Calculated properties

InGaPAs (space group P3m1), neutral In vacancy (next to 4 As), 32-atom cell / PBE (remark: doubtful: the moment doesn't fit the electron count, so bands are partly filled on this k-mesh) / total spin magnetic moment of the cell: 0.624 μB / maximum site-projected spin moment: 0.051 μB
Al$_{4}$P$_{2}$AsSb (space group Pm, #6), Se substitutional on As, substituted fraction x = 1/4 / PBE+rVV10L (remark: doubtful) / total spin magnetic moment of the cell: 0.165 μB / maximum site-projected spin moment: 0.015 μB
GeSiO4 (space group P-421m), N substituting for O (next to 2 Ge and 1 Si), 12.5% N / revTPSS / total spin magnetic moment of the cell: 1 μB / maximum site-projected spin moment: 0.558 μB
Mg$_{2}$GeSiO$_{6}$ (space group R3, #146), Al substitutional on Ge, substituted fraction x = 1/4 / PBE / total spin magnetic moment of the cell: 1 μB / maximum site-projected spin moment: 0.080 μB
RhAlO$_{3}$ (space group P6$_{3}$/mmc, #194), N substitutional on O (4-fold site), x_N = 16.7% / PBEsol (remark: doubtful: the moment doesn't fit the electron count, so bands are partly filled on this k-mesh) / total spin magnetic moment of the cell: 0.632 μB / maximum site-projected spin moment: 0.322 μB
alpha-Si$_{3}$N$_{4}$, C substitutional on N (site 1 of 4), substituted fraction x = 1/16 / mBJ / total spin magnetic moment of the cell: 1 μB / maximum site-projected spin moment: 0.410 μB
Bi$_{2}$V$_{2}$O$_{7}$Cl (space group P1, #1), long dopant–dopant distance / r2SCAN+rVV10 / total spin magnetic moment of the cell: 2 μB / maximum site-projected spin moment: 0.697 μB
KAgGeF$_{6}$ (space group F-43m, #216), Sb substitutional on Ge, substituted fraction x = 1/4 / PBEsol / total spin magnetic moment of the cell: 0.945 μB / maximum site-projected spin moment: 0.206 μB
BaNa$_{2}$S$_{2}$ (space group P-3m1, #164), As substitutional on S, substituted fraction x = 1/12 / PBEsol / total spin magnetic moment of the cell: 1 μB / maximum site-projected spin moment: 0.309 μB
CdZnO$_{2}$ (space group P3m1, #156), N substitutional on O (next to 3 Cd and 1 Zn), 25% N-doped, at a (0001) biaxial strain of -2.4% (ordered structure's axes) / MS2 (remark: doubtful) / total spin magnetic moment of the cell: 1 μB / maximum site-projected spin moment: 0.342 μB
In$_{3}$Al$_{6}$CN$_{8}$ (space group P1, #1), long dopant–dopant distance / r2SCAN+D4 / total spin magnetic moment of the cell: 2 μB / maximum site-projected spin moment: 0.391 μB
Na2Cu2TeO6 (space group C2/m), neutral Te-on-Cu antisite, 33-atom cell / r2SCAN+rVV10 (remark: doubtful: the moment doesn't fit the electron count, so bands are partly filled on this k-mesh) / total spin magnetic moment of the cell: 0.571 μB / maximum site-projected spin moment: 0.591 μB
rock-salt AlN, C substitutional on N, x_C = 3.7% / PBEsol (remark: doubtful: the moment doesn't fit the electron count, so bands are partly filled on this k-mesh) / total spin magnetic moment of the cell: 0.776 μB / maximum site-projected spin moment: 0.155 μB
Hf4ZrTi3S16 (space group P-3m1), neutral Hf interstitial, 24-atom cell / PBE+D3(BJ) (remark: doubtful) / total spin magnetic moment of the cell: 0.384 μB / maximum site-projected spin moment: 0.076 μB
rock-salt MgS (space group Fm-3m, #225), Sb substitutional on S, substituted fraction x = 1/27 / MS2 / total spin magnetic moment of the cell: 1 μB / maximum site-projected spin moment: 0.258 μB
K$_{4}$AgAuSb$_{2}$ (space group C2/m, #12), neutral Sb on the Au site, 32-atom host supercell / PBE (remark: doubtful: the moment doesn't fit the electron count, so bands are partly filled on this k-mesh) / total spin magnetic moment of the cell: 0.500 μB / maximum site-projected spin moment: 0.074 μB